DFT results

According to r2SCAN+rVV10, Al2CTe (I-42d) has a bulk modulus K of 98 GPa.
According to r2SCAN+U, FeO (C2/c) has a ΔHf of -1.43 eV/atom. Experimentally, FeO (NaCl type, Fm-3m) has a formation enthalpy of -266 kJ/mol.
According to r2SCAN, Fe₃Ni₃Pt₂ (Pmmm) has a theoretical VBM–CBM gap of 0.00 eV.
At the HSE06 level, Bi₃S₆Sb (P2₁/m) shows a theoretical direct band gap of 1.88 eV.
According to r2SCAN, the (303̄1) surface plane of Au₂Ta (P6/mmm) has a specific surface energy of 1.88 J/m^2.
At the diffusion Monte Carlo on cohesion (with LDA's fixed nodes, against r2SCAN) level, Ba2MgTe3 (Pnma) shows a change in cohesive energy on going from DFT to diffusion QMC of 0.05 eV/atom.
According to r2SCAN+U, F₂FeO₂Sb (C2/c) has a net spin moment of 0.00 μB per atom.
According to r2SCAN, MnWO4 (P2/c) has a ΔHf of -2.30 eV/atom. Experiment gives it a formation enthalpy of -315.52 kcal/mol (298 K, derived using literature thermochemical data, hydrogen reduction equilibrium).
At the HSE06 level, Zn4Se3S (I-42m) shows a theoretical direct band gap of 2.62 eV and a theoretical electronic band gap Eg with SOC included of 2.50 eV.
According to r2SCAN, stannite BeCu₂Se₄Sn has a calculated density of 5.51 g/cm^3, a formation energy with respect to competing phases of 31 meV/atom, a cohesive energy (E_coh) of 3.59 eV/atom and an electronic DOS g(EF) of 0.02 per eV per atom.
At the r2SCAN level, MnNb₂ (I4/mmm) shows a theoretical VBM–CBM gap of 0.00 eV.
At the the RPA on formation and cohesion (on r2SCAN's orbitals) level, Ba₂Ca₂OP₂ (I4/mmm) shows a cohesive energy E_coh from ACFDT-RPA of 4.14 eV/atom and a formation energy in the random phase approximation of -1.87 eV/atom.
According to r2SCAN, AgGa₂NaO₄ (P2₁) (no spin) has a ΔHf of -1.70 eV/atom.
According to r2SCAN+rVV10, 1T-CrSe₂ has a max. atomic moment of 2.65 Bohr magnetons, a net magnetization of 0.44 T, an unsigned degree of spin polarisation at EF of 53 % and an E(lowest non-FM order) − E(FM) of 10.3 meV per magnetic atom.
At the r2SCAN level, Tc2FeSi (Fm-3m) shows a ΔHf of -0.33 eV/atom.
At the r2SCAN+rVV10 level, InNaTe₄Zn₂ (I4̄2m) shows a ΔHf of -0.57 eV/atom.